r²SCAN run on Cu2RhZr in I-4m2 finished: interband ε2 (0.5 eV) = 6.4, interband ε2 (0.75 eV) = 7.1, interband ε2 (1 eV) = 14, interband ε2 (1.25 eV) = 23, interband ε2 (1.5 eV) = 24, interband ε2 (2 eV) = 28